We ran HSE06 on neutral carbon in an interstitial position in Pd7Au6Sn3 [No. 123] (32-atom host supercell, chemical potentials taken from the elemental phases) (remark: doubtful: it includes the strain energy of another functional's geometry) and found that its E_f is 4.6 eV.
When neutral carbon in an interstitial position in Pt9CuIn2 [No. 123] (24-atom host supercell, chemical potentials taken from the elemental phases) is calculated with r2SCAN, the E_f is 1.4 eV.
We ran PBEsol on a neutral vacant platinum site (next to 2 Ag and 10 Pt) in Pt7Ag [No. 225] (Ag-rich limit, 32-atom supercell) and found that its E_f is 1.4 eV.
We ran MACE-MPA-0 (machine-learned potential) on a neutral H interstitial in CaPt4Ge2 [P42/mnm] (28-atom cell, from the pure elements) and found that its E_f is 0.3 eV.
We ran r²SCAN+rVV10 on a neutral magnesium antisite on the vanadium site in MgVRu2 [No. 123] (32-atom host supercell, chemical potentials taken from the elemental phases) and found that its E_f is 2.2 eV.
When a neutral Al vacancy (site 3 of 4) in InGaAl2N4 [Pm] (32-atom cell, from the pure elements) is calculated with r²SCAN+D4 (remark: doubtful: it includes the strain energy of another functional's geometry), the E_f is 9.1 eV.
When a neutral vacant lithium site in K2Li2SSe [No. 99] (24-atom host supercell, chemical potentials taken from the elemental phases) is calculated with PBEsol, the E_f is 3.1 eV.
We ran PBEsol on a neutral vacant silver site in BaMgAgGa [No. 160] (32-atom host supercell, chemical potentials taken from the elemental phases) and found that its E_f is 0.7 eV.
We ran HSE06 on a neutral magnesium antisite on the cobalt site in MgZrCo [No. 63] (36-atom host supercell, chemical potentials taken from the elemental phases) (remark: doubtful: it includes the strain energy of another functional's geometry) and found that its E_f is 1.6 eV.
We ran r2SCAN on a neutral antimony antisite on the bromine site in CsSrSbBr6 [No. 149] (27-atom host supercell, chemical potentials taken from the elemental phases) and found that its E_f is 3.5 eV.
When a neutral Ba vacancy (next to 4 H) in Ba8Sb4OH2 [I4/mmm] (30-atom cell, from the pure elements) is calculated with r2SCAN, the E_f is 3.8 eV.
We ran N12 on a neutral vacant lanthanum site in LaNiAgSi2 [No. 129] (30-atom host supercell, chemical potentials taken from the elemental phases) (remark: doubtful: it includes the strain energy of another functional's geometry) and found that its E_f is 6.1 eV.
We ran PET-OMAD-S (machine-learned potential) on a neutral zinc antisite on the aluminum site (6-fold site) in Y3Zn2Al7 [No. 166] (48-atom host supercell, chemical potentials taken from the elemental phases) and found that its E_f is 0.0 eV.
When a neutral rhodium antisite on the germanium site (site 4 of 4) in Rh3IrGe4 [No. 6] (32-atom host supercell, chemical potentials taken from the elemental phases) is calculated with HSE06 (remark: doubtful: it includes the strain energy of another functional's geometry), the E_f is 2.9 eV.
When a neutral vacant selenium site (site 1 of 5) in NbW3S3Se5 [No. 6] (24-atom host supercell, chemical potentials taken from the elemental phases) is calculated with r²SCAN+rVV10, the E_f is 2.5 eV.
We ran PET-MAD-S 1.6 (machine-learned potential) on neutral interstitial gallium in Ba8ZnGa2 [No. 2] (33-atom host supercell, chemical potentials taken from the elemental phases) and found that its E_f is -0.7 eV.
We ran r²SCAN+rVV10 on a neutral Te vacancy (next to 2 Ti and 1 Zr) in a sheet of ZrTi3Te8 (36-atom cell, from the pure elements) and found that its E_f is 2.0 eV.
We ran r²SCAN+rVV10 on a neutral tellurium antisite on the selenium site in Mo2S2SeTe [No. 160] (24-atom host supercell, chemical potentials taken from the elemental phases) and found that its E_f is 0.7 eV.
We ran HSE06 on a neutral Mo-on-W antisite in VWMoRu [F-43m] (32-atom cell, from the pure elements) (remark: doubtful: it includes the strain energy of another functional's geometry) and found that its E_f is 0.0 eV.
When a neutral zinc antisite on the gold site (site 2 of 6) in SrAu10Zn2 [No. 2] (26-atom host supercell, chemical potentials taken from the elemental phases) is calculated with PET-OMat-S (machine-learned potential), the E_f is -0.4 eV.
When a neutral vanadium antisite on the aluminum site in VMoMnFeAl [No. 160] (35-atom host supercell, chemical potentials taken from the elemental phases) is calculated with LDA (remark: doubtful: it includes the strain energy of another functional's geometry), the E_f is 1.1 eV.
When a neutral vacant magnesium site in CsMgAgS2 [No. 67] (30-atom host supercell, chemical potentials taken from the elemental phases) is calculated with HSE06 (remark: doubtful: it includes the strain energy of another functional's geometry), the E_f is 6.1 eV.
When a neutral vacant strontium site in Sr2HfSnO6 [No. 14] (40-atom host supercell, chemical potentials taken from the elemental phases) is calculated with optPBE-vdW (remark: doubtful: it includes the strain energy of another functional's geometry), the E_f is 9.2 eV.
When neutral hydrogen in an interstitial position in Au4Al3 [No. 139] (35-atom host supercell, chemical potentials taken from the elemental phases) is calculated with PET-MAD-S 1.6 (machine-learned potential), the E_f is 0.9 eV.
We ran r²SCAN+rVV10 on a neutral vacant zirconium site (8-fold site) in Zr3PbO8 [No. 121] (24-atom host supercell, chemical potentials taken from the elemental phases) and found that its E_f is 17.4 eV.
When a neutral vacant nickel site (next to 6 Cu, 2 Ga and 4 Ni) in Ni3Cu2Ga [No. 65] (36-atom host supercell, chemical potentials taken from the elemental phases) is calculated with MACE-MPA-0 (machine-learned potential), the E_f is 1.2 eV.
We ran r²SCAN+rVV10 on a neutral vacant sulfur site (site 1 of 3) in BeLa3CrS7 [No. 173] (24-atom host supercell, chemical potentials taken from the elemental phases) (remark: not the ground state) and found that its E_f is 4.0 eV.
We ran MACE-MPA-0 (machine-learned potential) on a neutral vacant phosphorus site in KNa2Cu3P2 [No. 166] (32-atom host supercell, chemical potentials taken from the elemental phases) and found that its E_f is 2.3 eV.
We ran r2SCAN on a neutral vacant indium site in MgZr4InC2 [No. 187] (32-atom host supercell, chemical potentials taken from the elemental phases) and found that its E_f is 2.7 eV.
We ran SevenNet-l3i5 (machine-learned potential) on a neutral vacant aluminum site (next to 4 As) in InAlPAs [No. 25] (32-atom host supercell, chemical potentials taken from the elemental phases) and found that its E_f is 2.4 eV.
When a neutral vacant gallium site (4-fold site) in ordered BaIn2.5Ga1.5 [No. 115] (30-atom host supercell, chemical potentials taken from the elemental phases) is calculated with WC (remark: doubtful: it includes the strain energy of another functional's geometry), the E_f is 0.7 eV.
When a neutral Zn vacancy in NiZn2Al6 [P31m] (27-atom cell, from the pure elements) is calculated with r²SCAN+rVV10, the E_f is 1.1 eV.